First-principles data

At the PET-OMat-S (machine-learned potential) level, AuSbAs (P213) (at 4 GPa) shows a volume of 22.3 Å³/atom.